First-principles data

Formula	Symmetry	Theory	Enthalpy of formation [eV per atom]
Cs2BeF4	Pnma	r2SCAN+rVV10	-3.4
O<sub>6</sub>Pb<sub>3</sub>W	P2<sub>1</sub>/c	HSE06+D3	-1.5